Simulation summary

Compound; Space group; Case; Method; Electrical resistivity in the T → 0 limit [uOhm cm]; Concentration-normalised residual resistivity of the defects [μΩ cm per % of sites]
copper dialuminide; I4/mcm; random distribution of Zn on the Al sublattice, 11.9 defects per 100 lattice sites, i.e. 18% of the Al sublattice, static lattice, directionally averaged; LDA + Kubo-Greenwood on PBEsol geometries; 6.0; 0.50